Q: What does r²SCAN+rVV10 give for C₁₂H₁₁Cl₃CoN₆ (P1̄, triclinic) (at 2 GPa)?
A: The largest spin moment on one atom is 2.451 μB.